When bulk diffusion of niobium in bcc molybdenum is calculated with RPBE (remark: the same calculation in r2SCAN missed its lab check), the migration barrier of the pair of substitutional Nb and a vacancy on Mo sites is 1.23 eV.